First-principles data

r²SCAN+rVV10 with HSE06 band edges run on ordered InAs₀.₂₅P₀.₇₅ [No. 215], Pd in an interstitial position, an ordered alloy (remark: a lower state may be missing; less sure for a partly filled d or f shell) finished: (+1/0) thermodynamic transition level above the valence band edge = 0.21 eV, (+1/0) thermodynamic transition level below the conduction band edge = 0.94 eV